{"compound": "bcc potassium(110)/tetragonal indium bismuthide (102) interface, coincidence cell 2", "method": "r2SCAN+rVV10", "work of separation [J/m²]": 0.964, "shortest distance across [Å]": 3.32, "contact potential [eV]": -1.79}